formula; system; functional; remark; result
clean (0001) surface of cobalt; "surface Co atom (bonded to 9 Co, and to Mo of the adsorbate; 0.1 Å below the adsorbate-free surface's top heavy atom) beside the adsorbed product of the step MoO2Cl2 → MoOCl2* + O*, 1.19 nm⁻² coverage"; r2SCAN on r2SCAN+rVV10 geometries; the product may have lower forms; "Bader charge of Co (ground state) -0.27 e; Bader charge of Co (with the core hole, counting its charge) -0.32 e; local spin moment of Co (ground state) 1.32 μB; local spin moment of Co (with the core hole) 0.24 μB"
bare CoSi2(111), ending in a Si-Co-Si trilayer; "surface Co atom (bonded to 7 Si, and to Ta of the adsorbate; 0.2 Å below the adsorbate-free surface's top heavy atom) beside reacted Ta(NMe2)5 (split into C8H24N4Ta (on Co and Si) and C2H6N (on Si)), coverage 0.91 per nm²"; r2SCAN on r2SCAN+rVV10 geometries; other products may be lower; "Bader charge of Co (ground state) -1.12 e; Bader charge of Co (with the core hole, counting its charge) -0.84 e"